Crystal	Symmetry	Theory	B0 [GPa]
CrAlSbO₆	P4₂nm	r²SCAN+U	235
Ni10Pd5In5N3	P4/mmm	r²SCAN	178
Al₂Fe₂Mn	Cmmm	r²SCAN	120
Ir3PtZnGa3	P4mm	r²SCAN	232